Simulation summary

Within B3LYP-D4/C-PCM with 12 explicit outer waters, [Fe(C3H2O4)2(H2O)2]2- in aqueous media (octahedral, quintet, ligand bound by 4 carboxyl O; ligand, in any protonation state: malonate) is found to have an average bond distance between Fe and the carboxyl O of the ligand of 2.120 Å, a mean bond length ⟨Fe–Ow⟩ of 2.196 Å, a number of hydrogen bonds donated to outer-sphere water molecules of 4 and a no. of H-bonds accepted from outer H₂O of 9.
Within ωB97M-V//ωB97X-D3(BJ), the gas-phase dissociation Ti(NMe2)3(OSiH3)⁻ → Ti(NMe2)2(OSiH3)⁻ + NMe2 (remark: not checked against measurements; a ground state's spin is unsure) is found to have a 0 K dissociation energy of 3.59 eV.
Zn-site K in ordered Mg0.5Zn0.5Se (P-4m2, No. 115) (ordered alloy, chemical potentials referenced to the elemental phases) was studied in DFT-HSE06 (remark: a lower state may be missing; not checked against measurements), where its midgap formation energy equals 1.27 eV, its preferred defect charge q with the electron chemical potential at mid-gap equals -1 e, its E_f(q = +1, EF = E_VBM) equals 1.80 eV, its E_f(q = 0, EF = E_VBM) equals 2.25 eV and its E_f(q = -1, EF = E_VBM) equals 2.74 eV.
The etch step (*Si)3SiBr + H2O(g) → (*Si)2SiBr(OH) + *SiH (H2O breaking the Si-Si back bond) on Si(111) with a monolayer of Br (one on each outermost Si atom) (periodic slab with a lateral area of 1.15 nm²) was studied in RPBE//r²SCAN+rVV10 (remark: not checked against measurements), where its E_ads = E(surface + reactant) − E(surface) − E(reactant) equals 0.03 eV.
Within transition-state theory on r²SCAN+rVV10, the reaction Si-Si + H2 → Si-H + H-Si of one molecule with one Si-Si bond in amorphous Si52N56H16 (a model of Si-rich SiN:H at 13 at.% H concentration) (one 2.37 Å Si–Si bond chosen for a low-energy product, attacked Si bonded to 3 N and 1 Si, leaving Si bonded to 3 N and 1 Si at 98°, 98° and 117° to the bond) (remark: not checked against measurements; the glass is a bond-switching model; the highest of 2 saddles; no tunnelling or back reaction) is found to have a base-10 logarithm of the ZPE-inclusive rate prefactor in s⁻¹ at 900 °C of 10.4.
Within DFT-PBEsol, wurtzite AlN with Zn on 16.7% of the cation sites and Ti on 16.7% of the cation sites ((0001) film at -3% biaxial strain, one quasi-random Al32Zn8Ti8N48 cell, uniform polarization reversal through the layered hexagonal structure) (remark: the same calculation in r2SCAN+rVV10 missed its lab check; real films switch at far lower fields) is found to have an intrinsic coercive field for forward switching, from the steepest slope of the energy path of 41.7 MV/cm and a backward intrinsic coercive field (maximum-slope estimate from the switching path) of 40.2 MV/cm.
Within rev-vdW-DF2, the SiClF2 adsorbate on the Si termination of HfSi(210) (axis convention b < c < a) is found to have a nearest-neighbour Si_ads–Hf_surf distance of 2.61 Å, a nearest-neighbour F_ads–Hf_surf distance of 2.38 Å, a nearest-neighbour Cl_ads–Hf_surf distance of 2.65 Å, a longest F-Si bond length in the adsorbate of 1.73 Å and a Si–Cl bond length in the adsorbate of 2.31 Å.
Within harmonic transition-state theory on rev-vdW-DF2, dissociation of adsorbed SiCl4 into SiCl3* and Cl* on Si-terminated TiSi2(111) (C54 structure) bearing 10.3 Cl atoms per nm² (simulation cell of 1.36 nm² in the surface plane) (remark: this method missed its lab check on clean surfaces' barriers; the surface itself rearranges; the layer rearranges into a lower form than its reference; an adsorbed state may be short-lived; the layer has a lower arrangement that the search missed; the barrier may be too high, as the path starts above the reactants' lowest state; counts from the reactant's rearranged layer; the top may be too high, as its layer is in a higher form than the reactant's; may include a further rebuilding of the surface; the barrier may be too low, as DFT didn't follow the whole path; may be too fast, as any rise to the separated fragments isn't counted) is found to have a log10 kf(200 °C) in s⁻¹ of -9.5, a log10 kf(300 °C) in s⁻¹ of -5.5 and a log10 kf(400 °C) in s⁻¹ of -2.8.
Se-site-doped 2H-MoSe2 (P63/mmc) with an atomic ratio F/(Se + F) of 1% (3.2×10²⁰ cm⁻³) (bulk van der Waals crystal, ordered neutral dopants, lattice fixed at undoped-host r2SCAN+rVV10 values, m (Cs) site, without spin-orbit coupling) was studied in r²SCAN on r²SCAN+rVV10 geometries (remark: not checked against measurements; another form is close in energy, and other methods may prefer it), where its calculated mean energy of the in-gap dopant band (majority spin, VBM = 0) equals 0.33 eV, its calculated offset from the valence band maximum to the bottom of the majority-spin in-gap dopant band equals 0.32 eV, its calculated upper edge of the majority-spin impurity band in the gap, measured from the valence band maximum equals 0.33 eV, its occupation of the spin-up (majority) impurity band in the bandgap equals 100 %, its dopant (F) contribution to the spin-majority defect band in the gap equals 5 % and its in-gap IB weight on the NN atoms of F (majority spin, ↑) equals 62 %.
Within r²SCAN molecular dynamics, one impact of a neutral 25 eV Xe atom on adsorbate-free monoclinic HfO2(-111) (normal incidence (θ = 0°), target point 0.1 Å from the highest Hf atom, passing 1.69 Å from O at top level and 0.10 Å from Hf 0.9 Å beneath the top, slab held at 0 K) (remark: the total energy wasn't well conserved; one trajectory, not a mean) is found to have a largest recoil energy imparted to any one oxygen atom of the target of 3.81 eV and a largest recoil energy imparted to any one hafnium atom of the target of 14.96 eV.
Within transition-state theory on HSE06-D3(BJ)//r²SCAN+rVV10, the reaction O-H* + Co(EtCp)2 → O-Co(EtCp)* + EtCpH (first ligand exchange) on OH-terminated α-cristobalite SiO2(101), 4.9 single SiOH/nm² (1.63 nm² slab cell) (remark: r2SCAN+rVV10 missed its lab check on barriers; a spin crossing wasn't calculated; its electronic state is in doubt) is found to have a log10 k (s⁻¹) for barrier crossing from the adsorbed state, 100 °C of -3.0, a log10 k (s⁻¹) for barrier crossing from the adsorbed state, 200 °C of 0.3, a log10 k (s⁻¹) for barrier crossing from the adsorbed state, 300 °C of 2.5 and a log10 k (s⁻¹) for barrier crossing from the adsorbed state, 400 °C of 4.0.
A complex of Al-site Ga and N-site C in 2H-aluminum nitride (charge +1, spin 1, about C1 symmetry, nucleus: Ga with 3 N at 1.90 to 1.94 Å and 1 C at 2.00 Å, part of the defect, 2.0 Å from the atom with the most spin) was studied in r²SCAN on HSE06 geometries (remark: the isotropic part lacks core polarization; in a test radical the isotropic part was over 25% off the all-electron value), where its ⁶⁹Ga isotropic hyperfine coupling equals -90.5 MHz and its anisotropic part (A∥ − a_iso)/2 of the ⁶⁹Ga hyperfine interaction equals 9.46 MHz.
Within ωB97X-D3(BJ), the product complex of the gas-phase abstraction Ru(CH2CHCH2)2(cod) + OH → Ru(cyclo[CH2CH2CHCHCH2CHCHCH])(CH2CHCH2)2 + H2O (doublet; cod: 1,5-cyclooctadiene) is found to have a r(C–H) of the scissile bond of 2.20 Å, a Mayer bond order of the C–H bond broken in the reaction of 0.07, a d(O–H) for the bond formed by the reaction of 0.97 Å and a bond order (Mayer) of the O–H bond formed on going from reactants to products of 0.98.
Within r²SCAN on HSE06 geometries, the Fe interstitial in zinc blende gallium arsenide (charge +2, spin 2, about C3v symmetry, nucleus: As with 4 Ga at 2.43 to 2.46 Å, 4.7 Å from the atom with the most spin, mean of 3 alike) is found to have an eQV_zz/h at the ⁷⁵As nucleus of 18.6 MHz and an atomic spin population (Voronoi partitioning) of 0.011 electrons.
Within HISS, a Si vacancy near the interface of nitrided SiO2 on the polar faces of 4H-SiC (5.8 Å into the 4H-SiC from interface 1, the Si face, (0001), of 4H-SiC against nitrided SiO2, at a site bonded to 4 C) (remark: one site in one model; a metastable level in HSE06; the defect moves or rebonds away from this site; includes a wider rearrangement of the stack; the same calculation in HSE06 missed its lab check) is found to have a +1/-1 trap level above the valence band edge of 4H-SiC of 2.26 eV.
Within HSE06 ΔSCF on r²SCAN+rVV10 geometries, a surface Si atom (bonded to 3 N, and to O of the adsorbate; 0.2 Å below the adsorbate-free surface's top heavy atom; one of 2 alike) beside intact adsorbed dicobalt hexacarbonyl tert-butylacetylene on clean β-Si3N4(0001) surface (surface concentration Γ = 0.67 nm⁻²) (remark: its lab check passed, but had no case like this; the surface is metastable, as it has a lower form; partly dissociated, with a bond stretched by over 18%; at best metastable, as a reacted form is lower; a bond of the surface opens) is found to have a Si 2p3/2 core ionization energy (relative to the vacuum level of the surface with no adsorbate, calibrated using one experimental peak) of 106.61 eV and a Si 2p3/2 relative binding energy (substrate line set to zero) of -0.20 eV.
Within DFT-r2SCAN, a Ga atom (bonded to 4 O at 1.83 to 1.87 Å) in amorphous oxide with a metal composition of In:Ga:Zn = 1:3:6 (undefected host, quenched structure no. 5) (remark: such values missed their lab check; a learned potential made the glass) is found to have a ⁷¹Ga quadrupole coupling constant (C_Q) of -12.9 MHz and a quadrupolar asymmetry parameter ηQ of 0.75.
a Si dangling bond (backed by two O and one Si) with added NH2 near the interface of SiO2 on Si0.75Ge0.25(110) strained to Si (distance from interface 1 into the amorphous SiO2: 1.4 Å) was studied in HISS (remark: one site in one model; the site was built around H, so may be tight; a lower structure may be missing; not checked against measurements), where its binding energy of NH2 at the defect relative to a free NH2 radical (positive if bound), same charge 0 before and after equals 4.46 eV, its binding energy (positive if bound) relative to a free NH2 radical, Fermi level at the VBM of Si0.75Ge0.25 equals 3.98 eV, its E_bind (gas-phase NH2 radical reference, >0 = bound), EF at midgap of Si0.75Ge0.25 equals 4.46 eV and its binding energy (positive if bound) relative to a free NH2 radical, Fermi level at the CBM of Si0.75Ge0.25 equals 4.46 eV.
Al(N(CH3)2)Cl2 adsorbed on Al/Cu-terminated η2-CuAl(001) (axes b < c < a) was studied in r²SCAN+rVV10//rev-vdW-DF2 (remark: the same calculation in rev-vdW-DF2 missed its lab check), where its adsorption energy E_ads (negative = bound) equals -2.87 eV and its formation energy E_f with respect to solid aluminum and gaseous CH4, NH3, HCl and H2 equals -3.25 eV.
Vanadium (V, which isn't a vacancy) on B's site in BN (F-43m) (charge -1, spin 3/2, about C3v symmetry, nucleus: V with 4 N at 1.85 to 1.86 Å, part of the defect and with the most spin) was studied in DFT-HSE06, where its atomic spin population (Voronoi partitioning) equals 2.245 electrons, its s-orbital spin population in the atom's PAW sphere equals 0.018 electrons, its p-orbital spin population in the atom's PAW sphere equals 0.047 electrons and its atomic d spin population ρd (PAW sphere) equals 2.201 electrons.
CHCHCHCHCCH* dissociation to CHCCHCHCCH* + H* at the (110) surface of tungsten was studied in RPBE//rev-vdW-DF2, where its forward barrier Ea,fwd, referenced to the adsorbed reactant equals 0.54 eV.
Within PBEsol on HSE06 geometries, a complex of Zr-site Ti and O-site C in monoclinic zirconia (charge +1, spin 1/2, on the O site with 3 Zr at a mean 2.09 Å, about C1 symmetry, nucleus: Zr with 6 O at 2.04 to 2.28 Å and 1 C at 2.39 Å, 2.39 Å from the atom with the most spin) (remark: this charge is never the stable one) is found to have an atomic spin population (Voronoi partitioning) of 0.014 electrons.
interstitial hydrogen in amorphous indium lanthanum oxide (In:La = 5:1) was studied in DD-PBE0 (remark: a learned potential made the glass; not checked against measurements), where its standard deviation of ε(+1/-1) across sites (hydride only for q = -1) equals 0.29 eV.
The ligand transfer F* + Zn(C2H5)2 → C2H5* + ZnF(C2H5), which hands C2H5 to a top Al atom (originally bonded to 3 O and 3 F) on fluorinated α-Al2O3(0001), with 15.3 F per nm² (1.37 nm² cell) was studied in r²SCAN+rVV10 (remark: not checked against measurements), where its E_ads of the reactant prior to reaction (more negative = stronger binding) equals -0.41 eV, its net reaction energy including product desorption, relative to the separated reactants equals 1.97 eV, its reaction energy with products still adsorbed, relative to the separated reactants equals 1.00 eV and its E_des of the gaseous product equals 0.97 eV.
The reaction O-H* + Sn(iPr)(NMe2)3 → O-Sn(iPr)(NMe2)2* + HNMe2 (first ligand exchange) on amorphous InGaZnO4 with 6.9 × 10¹⁴ OH groups/cm² (periodic cell with a 1.16 nm² cross section) was studied in rev-vdW-DF2//r²SCAN+rVV10 (remark: not checked against measurements; one patch of a glass that a learned potential made), where its E(pre-reaction complex) − E(surface) − E(gas-phase reactant) equals -1.45 eV, its energy of the separated products relative to the separated reactants equals -1.50 eV, its reaction energy from separated reactants to separated products at the most favorable site found equals -2.00 eV, its relative energy of the adsorbed product state before desorption (separated reactants = 0) equals -2.02 eV and its gaseous product desorption energy equals 0.52 eV.
Within PBEsol ΔSCF on HSE06 geometries, an O atom (bonded to 3 Al at 1.78 to 1.83 Å; 2.5 Å from the defect's centre; 0.6 Å into the amorphous Al2O3 from the interface) at interstitial H (charge -1; 1.4 Å into the amorphous SiO2 from the interface) in a stack of non-crystalline Al2O3 layer over a non-crystalline SiO2 underlayer (remark: atoms' shifts narrowly missed their lab check; one small model of the interface) is found to have a ΔBE (O 1s, same atom, with defect minus without) of -0.89 eV, an initial-state contribution to the O 1s core-level shift relative to the same atom without the defect of -0.81 eV and an O 1s chemical shift due to final-state effects, relative to the same atom in the defect-free system of -0.08 eV.
A primary Ga recoil in ordered In0.5Ga0.5As (CuAu-ordered zinc blende, 4 As nearest neighbours, 144-atom supercell at 0 K, recoil along [0.79 -1 -0.08], 30° from the nearest bond direction, impact parameter 0.6 Å to the Ga atom 4.1 Å ahead, single trajectory, 13.1 eV recoil energy) was studied in HSE06 on r²SCAN geometries (remark: not checked against measurements), where its stored defect energy after relaxation equals 4.89 eV.
Within DD-PBE0 on HSE06 geometries, Y-site Si in cubic yttrium oxide (charge +2, spin 1/2, on the Y site with 6 O at a mean 2.28 Å, about C1 symmetry, nucleus: Y with 6 O at 2.19 to 2.43 Å, 2.31 Å from the atom with the most spin) is found to have an atomic spin population (Voronoi partitioning) of -0.006 electrons.
Within PBEsol on r²SCAN geometries, Si on Zr's site (3.5 Å into the orthorhombic Hf0.5Zr0.5O2 from the electrode's outer plane that the polarization points towards; nearest its centre are Si at 0.0 Å, O at 1.6 Å and O at 1.6 Å) in a stack of metal–insulator–metal stack of o-Hf0.5Zr0.5O2 and two W(001) contacts, enriched in oxygen by 6.0 atoms per nm² (remark: atoms' shifts narrowly missed their lab check; one small model of the interface; the stack has a lower, rebuilt form; atoms move off their sites) is found to have a defect-induced W 4f core-level binding-energy shift without final-state effects, for an individual atom 3.6 Å from the defect centre of 0.20 eV and a defect-induced Zr 3d core-level binding-energy shift without final-state effects, for an individual atom 3.6 Å from the defect centre of 0.15 eV.
Within r²SCAN+rVV10, Rh/1T-PtSe2 monolayer (single adatom) (remark: this method missed its lab check on barriers) is found to have a lowest-barrier direction's hop activation energy of 0.549 eV.
Within LC-ωPBE-D3(BJ)/SMD//B3LYP-D4, H3PO4-induced Ti–O bond scission in Ti(OH)3-OSi(OH)3 (a cluster representing titanium silicate) in water (with 3 extra explicit water molecules and 1 M etchant, route where the new group first attaches to the metal) (remark: this method missed its lab check; includes the metal's uptake of water; the metal may hold too few waters; forms with a further bridge, which can be much lower, were left out) is found to have a free energy of intermediate 3 with respect to the isolated reactants at 25 °C (bond not yet cleaved, metal bearing a new group other than water) of -7.7 kJ/mol, a free energy of the Ti–O bond-breaking transition state TS4 relative to the isolated reactants at 25 °C of 6.3 kJ/mol and a G_rel of the product complex (25 °C, reference: infinitely separated reactants) of -15.9 kJ/mol.
Within ωB97M-V/SMD//B3LYP-D4, In-As bond oxidation by H2O2 + H3O⁺ (aqueous, In(OH)2(H2O)-AsH2 cluster as a model for InAs) (+3 explicit H2O, [preassociated etchant] = 1 M, stepwise oxidation) (remark: this method missed its lab check; includes the metal's uptake of water; the metal may hold too few waters) is found to have a Gibbs energy of the first intermediate relative to the separated reactants, with the bond whole and no new group other than water on the metal after the oxidant has split, 25 °C of -332.9 kJ/mol, a G(TS2) − ΣG(isolated reactants) for the In–O bond-forming step at 25 °C of -315.3 kJ/mol and a Gibbs energy of the second intermediate relative to the separated reactants (with the bond whole and a new group other than water on the metal after the oxidant has split, 25 °C) of -332.5 kJ/mol.